Calculated properties

formula  system  theory  remark  result
β-Si3N4(0001) with NH2 and NH coverages of 6.0 and 6.0 nm⁻²  etch step (*N)Si(OH)3 + H2O(g) + H2O(g) → *NH + H2O(g) + Si(OH)4(g) (H2O breaking the last Si-N back bond, with a second H2O as the proton's relay; once the site has reacted with 2 H2O), 1.50 nm² cell  r2SCAN+rVV10  -  E_HOMO (slab, before reaction, vs. vacuum) -4.63 eV; E_LUMO − E_vac of the slab before reaction -0.66 eV; E_HOMO − E_vac of the slab (after the step, any gaseous product desorbed) -4.28 eV; lowest unoccupied energy level of the slab relative to vacuum after the reaction step and removal of any gaseous product -0.56 eV
dimerized Si(100)-(2×1) with one terminal Si-H bond per dimer atom  etch step (*Si)2(*SiH)SiH + F2(g) → (*Si)2SiHF + *SiHF (F2 breaking the Si-Si dimer bond; biaxially strained by +2%), 1.23 nm² cell  r2SCAN+rVV10  its k-points omit Γ, so the gap may be too wide  E_HOMO (slab, before reaction, vs. vacuum) -5.44 eV; E_LUMO − E_vac of the slab before reaction -3.79 eV; E_HOMO − E_vac of the slab (after the step, any gaseous product desorbed) -5.73 eV; lowest unoccupied energy level of the slab relative to vacuum after the reaction step and removal of any gaseous product -4.07 eV
OH-terminated amorphous SiO2 (4.1 OH nm⁻²)  reaction O-H* + O-Pd(acac)* → (O)2Pd* + Hacac (later ligand exchange; following O-H* + Pd(acac)2 → O-Pd(acac)* + Hacac; the grafted Pd is bonded to one O and one OH of the surface), 1.45 nm² cell  r2SCAN+rVV10  one patch of a glass that a learned potential made; the initial surface has a lower form  pre-reaction HOMO level of the slab relative to E_vac -5.98 eV; vacuum-referenced LUMO level of the slab prior to the reaction -3.28 eV
amorphous Si2N2O surface bearing 1.7 NH2 groups, 3.4 OH groups and 3.4 NH groups per square nanometer  etch step (*NH)2(*O)SiF + H2O(g) → (*NH)2SiF(OH) + *OH (H2O breaking the Si-O back bond), at the Si that starts bonded to F at 1.59, O at 1.64, N at 1.69 and N at 1.71 Å, whose 1.64 Å bond breaks, 1.18 nm² cell  r2SCAN+rVV10  one patch of a glass that a learned potential made; one site of one small amorphous model; the surface is metastable, as it has a lower form  E_HOMO (slab, before reaction, vs. vacuum) -5.53 eV; E_LUMO − E_vac of the slab before reaction -1.09 eV; Δμ⊥ per cell (initial surface → TS, outward positive) -0.04 e Å; Hirshfeld charge on the reacting Si atom at the transition state 0.53 e
hydroxylated α-Al2O3(0001) surface with 15.3 nm⁻² of bridging OH  reaction O-ZrCl3* + H2O → O-ZrCl2(OH)* + HCl (co-reactant's ligand exchange; following O-H* + ZrCl4 → O-ZrCl3* + HCl; the grafted Zr is bonded to one O and two OH of the surface), 1.37 nm² cell  r2SCAN+rVV10  -  pre-reaction HOMO level of the slab relative to E_vac -7.09 eV; vacuum-referenced LUMO level of the slab prior to the reaction -2.83 eV; energy of the slab's highest occupied state with respect to vacuum after reaction and desorption of any gaseous byproduct -6.64 eV; slab LUMO energy relative to vacuum after the reaction step (any gaseous product removed) -1.97 eV
Ge(110) surface with each topmost Ge atom bonded to one H atom  etch step (*Ge)(*GeH)Ge(OH)2 + H2O(g) + H2O(g) → (*Ge)Ge(OH)3 + *GeH2 + H2O(g) (H2O breaking the Ge-Ge chain bond, with a second H2O as the proton's relay; once the site has reacted with 1 H2O), 1.36 nm² cell  r2SCAN+rVV10  its k-points omit Γ, so the gap may be too wide  E_HOMO (slab, before reaction, vs. vacuum) -5.01 eV; E_LUMO − E_vac of the slab before reaction -2.98 eV; E_HOMO − E_vac of the slab (after the step, any gaseous product desorbed) -5.02 eV; lowest unoccupied energy level of the slab relative to vacuum after the reaction step and removal of any gaseous product -3.47 eV